DFT results

Sn<sub>2</sub>(SO<sub>4</sub>)F<sub>2</sub> (C2/c) | r2SCAN+rVV10 | magnetic moment per atom 0.00 Bohr magnetons per atom
LaBeGa (P-6m2) | LDA | magnetic moment per atom 0.00 Bohr magnetons per atom
B19 MoIr (Pmma) | r2SCAN | magnetic moment per atom 0.00 Bohr magnetons per atom
MnRu2P (Fm-3m) | r2SCAN | magnetic moment per atom 1.00 Bohr magnetons per atom
RbBiOSe (P4/nmm) | HSE06 | magnetic moment per atom 0.00 Bohr magnetons per atom
CaBe2P2 (P-3m1) | r2SCAN+rVV10 | magnetic moment per atom 0.00 Bohr magnetons per atom
ordered PbZr<sub>0.5</sub>Ti<sub>0.5</sub>O<sub>3</sub> (Cm) | r2SCAN+rVV10 | magnetic moment per atom 0.00 Bohr magnetons per atom
SmRhP (I4<sub>1</sub>md) | r2SCAN (remark: 4f moments left out) | magnetic moment per atom 0.00 Bohr magnetons per atom
RbZn(SO4)Cl (P21/c) | r2SCAN | magnetic moment per atom 0.00 Bohr magnetons per atom
Na<sub>2</sub>SO<sub>4</sub>·H<sub>2</sub>O (P1) | PBEsol | magnetic moment per atom 0.00 Bohr magnetons per atom
K2VO2(BO3) (Pm) | r2SCAN | magnetic moment per atom 0.00 Bohr magnetons per atom
Cs<sub>2</sub>Au (I4/mmm) | r2SCAN | magnetic moment per atom 0.00 Bohr magnetons per atom